Calculated properties

With r2SCAN meta-GGA, we obtain for a Ga atom (bonded to 4 O; 3.63 Å from the defect) at interstitial H (charge -1; as H on metal; nearest metals Zn at 1.7 Å, Ga at 1.7 Å, Zn at 2.7 Å, Ga at 3.2 Å and Ga at 3.2 Å) in amorphous InGaZnO4 (remark: not checked against measurements; a learned potential made the glass; usually not the lowest form at this charge; without the cell's charged background, about 0.2 eV higher per unit of positive charge; with the core hole its sign may differ) a Ga 1s XPS binding energy shift (initial-state approximation) referenced to the mean of all Ga sites in the defect-free film of 0.32 eV and a Ga 1s binding energy shift without final-state effects, relative to the same atom in the absence of the defect of 0.04 eV.
Calculations on a Ga atom (bonded to 5 O; to 4 O without the defect; 2.43 Å from the defect) at interstitial H (charge -1; as a hydroxyl; nearest metals Ga at 2.4 Å, In at 2.5 Å, Ga at 3.0 Å, In at 3.3 Å and Ga at 3.3 Å) in amorphous In-Ga-Zn oxide (In:Ga:Zn = 1:2:1) with r2SCAN meta-GGA (remark: not checked against measurements; a learned potential made the glass; metals trap two of the electrons, and in HSE06 such forms are almost never as stable as charge +1; includes a lasting rearrangement of the glass; without the cell's charged background, about 0.2 eV higher per unit of positive charge; with the core hole its sign may differ) yield a Ga 1s XPS binding energy shift (initial-state approximation) referenced to the mean of all Ga sites in the defect-free film of 0.26 eV and a Ga 1s binding energy shift without final-state effects, relative to the same atom in the absence of the defect of -0.04 eV.
Calculations on a Ga atom (bonded to 4 O; 3.59 Å from the defect) at interstitial H (charge -1; as H on metal; nearest metals Ga at 1.6 Å, Zn at 1.8 Å, Ga at 2.9 Å, Ga at 3.2 Å and Zn at 3.2 Å) in a-GaZnO (Ga:Zn = 2:1) with r2SCAN meta-GGA (remark: not checked against measurements; a learned potential made the glass; usually not the lowest form at this charge; includes a lasting rearrangement of the glass; without the cell's charged background, about 0.2 eV higher per unit of positive charge; with the core hole its sign may differ) yield a Ga 1s XPS binding energy shift (initial-state approximation) referenced to the mean of all Ga sites in the defect-free film of 0.18 eV and a Ga 1s binding energy shift without final-state effects, relative to the same atom in the absence of the defect of 0.02 eV.
With r2SCAN meta-GGA, we obtain for a Ga atom (bonded to 4 O; 3.80 Å from the defect) at interstitial H (charge -1; as a hydroxyl; nearest metals In at 2.6 Å, In at 2.7 Å, Ga at 2.8 Å, In at 2.8 Å and In at 3.0 Å) in amorphous In-Ga oxide (In:Ga = 1:1) (remark: not checked against measurements; a learned potential made the glass; the structure isn't a minimum in HSE06; metals trap two of the electrons, and in HSE06 such forms are almost never as stable as charge +1; includes a lasting rearrangement of the glass; without the cell's charged background, about 0.2 eV higher per unit of positive charge; with the core hole its sign may differ) a Ga 1s XPS binding energy shift (initial-state approximation) referenced to the mean of all Ga sites in the defect-free film of -0.35 eV and a Ga 1s binding energy shift without final-state effects, relative to the same atom in the absence of the defect of -0.12 eV.
With r2SCAN meta-GGA, we obtain for a Ga atom (bonded to 4 O; 2.39 Å from the defect) at interstitial H (charge -1; as a hydroxyl; nearest metals Zn at 2.3 Å, Ga at 2.4 Å, Ga at 2.4 Å, In at 2.8 Å and In at 2.9 Å) in amorphous oxide with a metal composition of In:Ga:Zn = 2:2:1 (remark: not checked against measurements; a learned potential made the glass; it may ionize in a larger cell; metals trap two of the electrons, and in HSE06 such forms are almost never as stable as charge +1; without the cell's charged background, about 0.2 eV higher per unit of positive charge; with the core hole its sign may differ) a Ga 1s XPS binding energy shift (initial-state approximation) referenced to the mean of all Ga sites in the defect-free film of -0.10 eV and a Ga 1s binding energy shift without final-state effects, relative to the same atom in the absence of the defect of -0.25 eV.
With r2SCAN meta-GGA, we obtain for a Ga atom (bonded to 4 O; 3.47 Å from the defect) at an O vacancy (charge 0; the missing O was bonded to 3 Ga; nearest metals Ga at 1.1 Å, Ga at 1.7 Å, Ga at 2.6 Å, Ga at 3.1 Å and Ga at 3.5 Å) in amorphous Ga2O3 (remark: not checked against measurements; a learned potential made the glass; with the core hole its sign may differ) a Ga 1s XPS binding energy shift (initial-state approximation) referenced to the mean of all Ga sites in the defect-free film of -0.23 eV and a Ga 1s binding energy shift without final-state effects, relative to the same atom in the absence of the defect of -0.12 eV.
With r2SCAN meta-GGA, we obtain for a Ga atom (bonded to 5 O; 2.86 Å from the defect) at interstitial H (charge -1; as H on metal; nearest metals Zn at 1.6 Å, Ga at 2.2 Å, Zn at 2.7 Å, Ga at 2.9 Å and In at 3.0 Å) in amorphous In-Ga-Zn oxide (In:Ga:Zn = 1:3:2) (remark: not checked against measurements; a learned potential made the glass; usually not the lowest form at this charge; without the cell's charged background, about 0.2 eV higher per unit of positive charge; with the core hole its sign may differ) a Ga 1s XPS binding energy shift (initial-state approximation) referenced to the mean of all Ga sites in the defect-free film of -0.46 eV and a Ga 1s binding energy shift without final-state effects, relative to the same atom in the absence of the defect of 0.12 eV.
Calculations on a Ga atom (with a share of the trapped electrons; neighbours O at 1.92, 1.93 and 1.94 Å; nearest metal Zn at 2.46 Å; 1.74 Å from the defect) at an O vacancy (charge 0; the missing O was bonded to 1 In, 1 Ga and 1 Zn; nearest metals Zn at 1.5 Å, Ga at 1.7 Å, In at 2.7 Å, Zn at 3.2 Å and Zn at 3.4 Å) in amorphous In-Ga-Zn oxide (In:Ga:Zn = 5:1:6) with r2SCAN meta-GGA (remark: not checked against measurements; a learned potential made the glass; it may ionize in a larger cell; with the core hole its sign may differ) yield a Ga 1s XPS binding energy shift (initial-state approximation) referenced to the mean of all Ga sites in the defect-free film of -0.15 eV and a Ga 1s binding energy shift without final-state effects, relative to the same atom in the absence of the defect of -0.03 eV.
With r2SCAN meta-GGA, we obtain for a Ga atom (bonded to 5 O; 2.41 Å from the defect) at interstitial H (charge -1; as a hydroxyl; nearest metals Ga at 2.4 Å, Ga at 2.4 Å, Zn at 2.9 Å, Ga at 2.9 Å and Ga at 3.3 Å) in amorphous Ga-Zn oxide (Ga:Zn = 5:1) (remark: not checked against measurements; a learned potential made the glass; metals trap two of the electrons, and in HSE06 such forms are almost never as stable as charge +1; without the cell's charged background, about 0.2 eV higher per unit of positive charge; with the core hole its sign may differ) a Ga 1s XPS binding energy shift (initial-state approximation) referenced to the mean of all Ga sites in the defect-free film of 0.34 eV and a Ga 1s binding energy shift without final-state effects, relative to the same atom in the absence of the defect of 0.74 eV.
With r2SCAN meta-GGA, we obtain for a Ga atom (bonded to 4 O; 3.80 Å from the defect) at an O vacancy holding one H (charge -1; as H on metal; the missing O was bonded to 1 Ga and 3 Zn; nearest metals Ga at 1.7 Å, Zn at 2.0 Å, Zn at 2.7 Å, Zn at 3.1 Å and Zn at 3.2 Å) in amorphous oxide with a metal composition of In:Ga:Zn = 1:3:6 (remark: not checked against measurements; a learned potential made the glass; it may ionize in a larger cell; metals trap two of the electrons, and in HSE06 such forms are almost never as stable as charge +1; without the cell's charged background, about 0.2 eV higher per unit of positive charge; with the core hole its sign may differ) a Ga 1s XPS binding energy shift (initial-state approximation) referenced to the mean of all Ga sites in the defect-free film of 0.04 eV and a Ga 1s binding energy shift without final-state effects, relative to the same atom in the absence of the defect of 0.08 eV.
With r2SCAN meta-GGA, we obtain for a Ga atom (with a share of the trapped electrons; neighbours O at 1.88, 1.94 and 2.00 Å; nearest metal Zn at 2.42 Å; 4.23 Å from the defect) at interstitial H (charge -1; as a hydroxyl; nearest metals Zn at 2.4 Å, Zn at 2.4 Å, Zn at 2.5 Å, In at 2.8 Å and In at 2.9 Å) in amorphous oxide with a metal composition of In:Ga:Zn = 3:1:2 (remark: not checked against measurements; a learned potential made the glass; metals trap two of the electrons, and in HSE06 such forms are almost never as stable as charge +1; without the cell's charged background, about 0.2 eV higher per unit of positive charge; with the core hole its sign may differ) a Ga 1s XPS binding energy shift (initial-state approximation) referenced to the mean of all Ga sites in the defect-free film of 0.02 eV and a Ga 1s binding energy shift without final-state effects, relative to the same atom in the absence of the defect of -0.19 eV.
Calculations on a Ga atom (bonded to 4 O; 2.90 Å from the defect) at an O vacancy (charge +2; the missing O was bonded to 1 In, 1 Ga and 2 Zn; nearest metals Zn at 2.3 Å, Zn at 2.3 Å, Ga at 2.9 Å, Ga at 3.2 Å and In at 3.7 Å) in amorphous In-Ga-Zn oxide (In:Ga:Zn = 4:2:3) with r2SCAN meta-GGA (remark: not checked against measurements; a learned potential made the glass; includes a lasting rearrangement of the glass; without the cell's charged background, about 0.2 eV higher per unit of positive charge; with the core hole its sign may differ) yield a Ga 1s XPS binding energy shift (initial-state approximation) referenced to the mean of all Ga sites in the defect-free film of 0.38 eV and a Ga 1s binding energy shift without final-state effects, relative to the same atom in the absence of the defect of 0.11 eV.
Calculations on a Ga atom (bonded to 4 O; 3.54 Å from the defect) at an O vacancy (charge 0; the missing O was bonded to 2 Ga and 2 Zn; nearest metals Ga at 1.6 Å, Ga at 1.7 Å, Zn at 2.6 Å, Zn at 2.8 Å and Zn at 3.3 Å) in a-GaZnO (Ga:Zn = 1:2) with r2SCAN meta-GGA (remark: not checked against measurements; a learned potential made the glass; includes a lasting rearrangement of the glass; with the core hole its sign may differ) yield a Ga 1s XPS binding energy shift (initial-state approximation) referenced to the mean of all Ga sites in the defect-free film of -0.02 eV and a Ga 1s binding energy shift without final-state effects, relative to the same atom in the absence of the defect of 0.05 eV.
With r2SCAN meta-GGA, we obtain for a Ga atom (bonded to 4 O; 3.76 Å from the defect) at interstitial H (charge +1; as a hydroxyl; nearest metals Ga at 2.4 Å, In at 2.7 Å, Ga at 2.8 Å, Ga at 3.0 Å and In at 3.2 Å) in a-InGaO (In:Ga = 2:1) (remark: not checked against measurements; a learned potential made the glass; without the cell's charged background, about 0.2 eV higher per unit of positive charge; with the core hole its sign may differ) a Ga 1s XPS binding energy shift (initial-state approximation) referenced to the mean of all Ga sites in the defect-free film of -0.09 eV and a Ga 1s binding energy shift without final-state effects, relative to the same atom in the absence of the defect of 0.03 eV.
With r2SCAN meta-GGA, we obtain for a Ga atom (with a share of the trapped electrons; neighbours O at 1.89, 1.97 and 2.01 Å; nearest metal Zn at 2.45 Å; 1.55 Å from the defect) at an O vacancy (charge 0; the missing O was bonded to 1 Ga and 3 Zn; nearest metals Zn at 1.5 Å, Ga at 1.6 Å, Zn at 2.2 Å, Zn at 2.6 Å and Zn at 2.8 Å) in amorphous In-Ga-Zn oxide (In:Ga:Zn = 1:1:4) (remark: not checked against measurements; a learned potential made the glass; includes a lasting rearrangement of the glass; with the core hole its sign may differ) a Ga 1s XPS binding energy shift (initial-state approximation) referenced to the mean of all Ga sites in the defect-free film of 0.27 eV and a Ga 1s binding energy shift without final-state effects, relative to the same atom in the absence of the defect of -0.01 eV.
With r2SCAN meta-GGA, we obtain for a Ga atom (bonded to 4 O; 3.17 Å from the defect) at interstitial H (charge +1; as a hydroxyl; nearest metals Ga at 2.4 Å, In at 2.6 Å, In at 2.9 Å, Zn at 3.0 Å and Ga at 3.1 Å) in amorphous oxide with a metal composition of In:Ga:Zn = 2:3:1 (remark: not checked against measurements; a learned potential made the glass; includes a lasting rearrangement of the glass; without the cell's charged background, about 0.2 eV higher per unit of positive charge; with the core hole its sign may differ) a Ga 1s XPS binding energy shift (initial-state approximation) referenced to the mean of all Ga sites in the defect-free film of 0.16 eV and a Ga 1s binding energy shift without final-state effects, relative to the same atom in the absence of the defect of -0.13 eV.